Calculated properties

monoclinic Zr₂TaTe₆ (zirconium tantalum telluride) in C2/m, shear strain of +4.5% between the [100] and [010] directions; DFT-LDA; calculated bandgap energy: 0.00 eV
monoclinic BaLaNiSbO₆ in Cm; PBEsol+DMFT; largest long-lived d-shell local moment in the paramagnetic state: 1.852 μB; max. d-shell μ_inst: 1.895 μB
tetragonal SrAuAl₂Ge (strontium gold aluminum germanide) in I4mm, lattice fixed to that of SrAuIn₂Ge; GGA-PBEsol; electronic density of states near the Fermi level (within about 0.2 eV): 0.290 states/eV per atom
tetragonal intermetallic Co₅AlCu in I4mm, (001)-plane biaxial strain: +0.8%; GGA-PBEsol; atomic volume: 10.9 Å3/atom
rhombohedral CaZrNi₂Sb₂ (calcium zirconium nickel antimonide) in R3m; GGA-PBEsol; ΔE_f: -0.76 eV per atom
orthorhombic intermetallic Ag₅Al in Cmmm, lattice fixed to that of Pt₅Al; r2SCAN+SOC; calculated bandgap energy: 0.00 eV
Al5N3As2 in I4/mmm; r²SCAN (remark: doubtful); real part of the complex refractive index at 589 nm: 2.745; extinction coefficient at 193 nm: 2.312
triclinic C₁₀H₁₀Cl₂CdN₆O₂ in P1̄, at 1 GPa; rVV10; atomic volume: 10.3 Å3/atom
Ca2ZrO4 in I4/mmm; vdW-DF; hole conductivity effective mass (directional harmonic mean): 1.469 mₑ
triclinic intermetallic CrPt₄ in P1̄, ε_biax = -3.6% in the (100) plane, all other strains zero; r²SCAN; magnetic moment per atom: 0.00 Bohr magnetons per atom
rhombohedral YLuC₃N₆ in R3; HSE; strong-absorption onset (α = 10 μm⁻¹): 4.981 eV; reflectance at 589 nm: 9.694 %; real part of the complex refractive index at 589 nm: 1.904; extinction coefficient at 589 nm: 0.000; real part of the complex refractive index at 193 nm: 2.176; extinction coefficient at 193 nm: 0.725
monoclinic C₆H₁₅N₃O₇ in P2₁, at 3 GPa; rVV10; calculated smallest direct gap: 3.570 eV
monoclinic ordered Cd₀.₆Zn₀.₄Se₀.₆Te₀.₂S₀.₂ in Cm; HSE; ΔE_f: -0.73 eV per atom
tetragonal BaSbTe₂F in P4/mmm; PET-MAD-S 1.6 (machine-learned potential); bulk modulus: 47 GPa
HfSn2Te6, sheet; GGA-PBEsol; workfunction: 5.10 eV
orthorhombic VW₂Si₆ (vanadium tungsten silicide) in Immm, ε = +1.6% along [100], all other strain components zero; r²SCAN; electronic density of states near the Fermi level (within about 0.2 eV): 0.286 states/eV per atom; E_strained − E_unstrained: 3.616 meV atom⁻¹; stress along the uniaxial loading direction (positive for tension): 5.585 GPa
orthorhombic YTaN₂O in Fmmm, lattice fixed to that of LaTaN₂O; GGA-PBEsol; hole conductivity effective mass (directional harmonic mean): 0.343 mₑ
rhombohedral LaHgSbS in R3̄m, (0001)-plane biaxial strain: -1.2%; vdW-DF-cx; calculated bandgap energy: 0.00 eV
monoclinic intermetallic Au₃Ni₄ in C2/m; PET-OMat-S (machine-learned potential); shear modulus (VRH average): 43.78 GPa; Young's modulus E in the Hill approximation: 120.8 GPa; Hill-averaged Poisson ratio: 0.380; longitudinal sound speed in the polycrystalline material: 3.998 km s⁻¹; polycrystalline shear wave velocity: 1.759 km s⁻¹; θ_D from elastic constants: 246.2 K
tetragonal V₂GaS₄ (vanadium gallium sulfide) in I4₁/amd, -1% uniaxial deformation along [110]; GGA-PBEsol; average Poisson strain: 0.361 %
monoclinic C₆H₁₂N₂Te₄Sn in C2/c; rVV10; atomic volume: 14.9 Å3/atom
cubic lutetium monobismuthide in Pm3̄m; HSE (remark: doubtful: it includes the strain energy of another functional's geometry); ΔE_f: -0.58 eV per atom
IrO2 in P42/mnm; GGA-PBEsol; electronic density of states near the Fermi level (within about 0.2 eV): 0.468 states/eV per atom
monoclinic Te₄As₃PSe₂ in Cm; HSE06+D3(BJ) (remark: doubtful: it includes the strain energy of another functional's geometry); ΔE_f: 0.08 eV per atom
tetragonal CmSi₂ in I4₁/amd; GGA-PBEsol; atomic volume: 18.4 Å3/atom
hexagonal MnNiSi, at 3 GPa; HSE; calculated bandgap energy: 0.00 eV
triclinic ordered Pb₂CdO₂Br₀.₅Cl₁.₅ in P1, (010)-plane biaxial strain: +1.5%; rVV10; atomic volume: 22.9 Å3/atom
PdPbF6 in R-3m; HSE; conduction-band effective mass: 0.69 mₑ
trigonal CsKSF₆ in P312, lattice fixed to that of CsKSeF₆; GGA-PBEsol; median photon energy of the optical transitions: 8.245 eV
Pd2SiGe2 in R3m; GGA-PBEsol; atomic volume: 20.3 Å3/atom
trigonal ordered Al₀.₇₅In₀.₂₅SF in P3m1; HSE06+D3; calculated smallest direct gap: 4.781 eV; hole conductivity effective mass (directional harmonic mean): 2.199 mₑ; shear modulus (VRH average): 16.45 GPa; Young's modulus E in the Hill approximation: 43.08 GPa; elastic stiffness coefficient c11: 90.07 GPa; elastic stiffness coefficient c12: 31.53 GPa
LaGeNO2 in Pmma; MACE-MPA-0 (machine-learned potential); ΔE_f: -1.88 eV per atom